* SnSi3 (space group Cm, No. 8): DFT (r2SCAN) net magnetization 0.00 Bohr magnetons per atom
* Mg2ZrCr (space group P4/nmm, No. 129): DFT (r2SCAN) V/N 20.2 A^3/atom
* Ta3BN (space group Cmcm): DFT (r2SCAN) net magnetization 0.00 Bohr magnetons per atom
* Sc3Se3S (space group Cm, No. 8): r2SCAN+rVV10 ΔH_f -2.04 eV atom⁻¹
* Ag2RhHfO5 (space group P6_3mc, No. 186): DFT (r2SCAN) (remark: the magnetic order is undecided) net magnetization 0.11 Bohr magnetons per atom
* PtIn4 (space group R-3m, No. 166): DFT (r2SCAN) net magnetization 0.00 Bohr magnetons per atom
* MnAl4N5 (space group I-4, No. 82): DFT (r2SCAN) compression modulus 196 GPa
* Sr2MgP2 (space group Cmc2_1, No. 36): hybrid DFT (HSE06) calculated E_g^dir 2.21 eV
* CeYPaO6 (space group Cmmm, No. 65): DFT (r2SCAN) shear modulus G 87 GPa, elastic modulus 228 GPa
* CuAuGa2Al2 (space group P4mm, No. 99), compare: mixture: RPBE V_0 (RPBE) 18.22 A^3/atom, RPBE enthalpy of formation ΔH_f at 0 K -0.220 eV atom⁻¹
* NiCoIr2O6 (space group P-1, No. 2): r2SCAN+U maximum on-site magnetic moment 2.52 μB, J_s 0.00 T
* BeGaSiP3 (space group I-42d, No. 122): r2SCAN+rVV10 V/N 17.7 A^3/atom